- CaScZn<sub>4</sub> (space group Pmmm), +2% equibiaxial strain in (001): DFT-HSE06 atomic volume 20 Å3/atom
- B19 MoRh: DFT-HSE06 formation energy per atom -0.2 eV per atom
- FeMn4 (space group I4/m): r2SCAN+SOC mean density of states in a window of roughly ±0.4 eV centred on E<sub>F</sub> 0.874 states/eV per atom, maximum local spin moment 2.437 μB, max. abs. orbital moment on a single atom 0.032 μB
- MnAlSn (space group Pnma), under biaxial strain of +1.6% in the (001) plane, other dimensions fixed: DFT-r2SCAN lowest zone-center optical phonon frequency (negative if imaginary) 93.48 cm^-1
- Pd<sub>5</sub>Pt<sub>3</sub>Si<sub>4</sub> (space group I-42m): DFT-PBEsol aggregate compressional wave velocity V<sub>P</sub> 4.928 km s⁻¹, shear sound speed (polycrystalline) 2.213 km s⁻¹, θ<sub>D</sub> from the mean sound velocity 300.4 K
- CsKAg<sub>2</sub>Te<sub>2</sub> (space group P-3m1): SevenNet-0+D3(BJ) (machine-learned potential) formation energy per atom -0.6 eV per atom
- K2SnHfTe2Se2 (space group P2/m): DFT-PBEsol atomic volume 31 Å3/atom
- LuCuGe (space group P63/mmc): DFT-PBEsol lowest zone-center optical phonon frequency (negative if imaginary) -95.44 cm^-1